{"compound": "ClNa", "space_group": "P6_3/mmc", "method": "PBE", "shear elastic modulus [GPa]": 5.6, "Young's modulus E [GPa]": 15, "experiment": "ClNa (Fm-3m): Young's modulus = 40.1 GPa; ClNa (phase not stated): shear modulus = 14.7 GPa (298 K, Hill average of single-crystal elastic constants, ultrasonic)"}
{"compound": "GePtTi6", "space_group": "Pm-3", "method": "r2SCAN", "calculated bandgap energy [eV]": 0.00}